Simulation summary

Within r²SCAN, AgHgInTe3 (Cc) is found to have a relative energy vs. the Cm ordering with 71% heteroatomic pairs of -1.679 meV/atom.
monoclinic ScInCS (#10) (uniaxially strained by +1% along [001]) was studied in r²SCAN, where its mean density of states in a window of roughly ±0.2 eV centred on E_F equals 0.119 states/eV per atom, its strain energy E_s equals 0.899 meV/atom and its σ (uniaxial, tension positive) equals 1.729 GPa.
Within GGA-PBEsol, anatase TiO2 (I41/amd) (+2% biaxial strain in the (001) plane, other dimensions held) is found to have a static ε_r of 105.2. In experiments on unstrained TiO2 (anatase, I41/amd), the static permittivity is 31.
rhombohedral carbonyl sulfide (#160) (at 4 GPa) was studied in HSE06+D3, where its lattice parameter a equals 5.584 Å, its lattice parameter c equals 5.558 Å, its density ρ equals 1.994 g/cm³, its nearest-neighbor distance averaged over all atoms equals 1.287 Å, its shortest S–X distance (X in the first shell) equals 1.540 Å and its maximum distance from S to its first-shell neighbors equals 1.540 Å. Experiment gives COS (F0_2, R3m) at ambient pressure a = 6.21, c = 5.87 Å (below 135 K).
monoclinic PbBeSSe (#8) was studied in r²SCAN, where its calculated band-gap energy equals 0.99 eV.
Within mBEEF, monoclinic Fe-Co-Pt-Ni compound Fe3Co3Pt2Ni2 (#6) is found to have a net magnetization of 1.67 μB/atom.
monoclinic KVSe2O8 (#12) was studied in rMGGAC, where its highest spin magnetic moment among all atomic sites equals 1.852 μ_B.
monoclinic Hf2NbSnS8 (hafnium niobium tin sulfide) (#10) was studied in r²SCAN (remark: doubtful: it includes the strain energy of another functional's geometry), where its formation enthalpy equals -1.29 eV atom⁻¹.
Within r²SCAN, trigonal Ga7AlTe3Se5 (#156) (biaxially strained by +0.75% in the (0001) plane) is found to have a calculated band-gap energy of 0.87 eV.
Within TM, monoclinic Fe-Ag-Co-Ni compound Fe3Ag5CoNi (#6) is found to have a calculated band-gap energy of 0.00 eV.
monoclinic C5H5Cl3Zr (#11) (at 1.5 GPa) was studied in rVV10, where its reciprocal of the direction-averaged inverse hole effective mass equals 2.445 mₑ.
An ultrathin sheet of Hf3TiS8 (hafnium titanium sulfide) (biaxially strained in plane by +3%) was studied in r²SCAN, where its valence band maximum below the vacuum level equals 6.80 eV.
orthorhombic BaMn3O4 (barium manganese oxide) (#65) was studied in PBEsol+DMFT, where its largest persistent d-electron local moment in the paramagnet equals 4.735 μ_B and its largest instantaneous d-shell magnetic moment equals 4.762 μ_B.
monoclinic SbIn3Te6 (#11) was studied in r²SCAN, where its CBM effective mass equals 0.29 mₑ.
orthorhombic Hf-Pt compound Hf3Pt (#63) was studied in optB86b-vdW (remark: doubtful: it includes the strain energy of another functional's geometry), where its formation enthalpy equals -0.55 eV atom⁻¹.
Within MACE-MPA-0 (machine-learned potential), rhombohedral Hf-Co-Au compound Hf3Co8Au (#160) is found to have a G_VRH of 66.43 GPa, an aggregate Young's modulus Y (VRH) of 177.4 GPa, a C11 of 275.1 GPa, a C12 of 138.1 GPa, a C13 of 130.6 GPa and a C33 of 271.4 GPa.